lanthanum ruthenium antimonide LaRu2Sb2 in P4/nmm, No. 129 by r2SCAN+SOC => electronic density of states near the Fermi level (within about 0.4 eV) 0.601 states/eV per atom
zirconium lead selenide Zr5Pb3Se in P63/mcm, No. 193, substitutional S on the Se site, on 1 of 4 sublattice sites by r2SCAN+SOC => electronic density of states near the Fermi level (within about 0.4 eV) 0.480 states/eV per atom
RbAmCO5 in P63/mmc, No. 194, substitutional Zr on the Am site, 16.7% Zr-doped by HSE06 (remark: doubtful) => electronic density of states near the Fermi level (within about 0.4 eV) 0.015 states/eV per atom
L12 Fe3Pt in Pm-3m, No. 221 by AM05 => electronic density of states near the Fermi level (within about 0.4 eV) 1.159 states/eV per atom, spin polarization near EF -51.04 %, maximum local spin moment 2.698 μB [experiment: ordered moment 2.7 μB (Cu3Au type, for Fe, 4.2 K, atomically ordered)]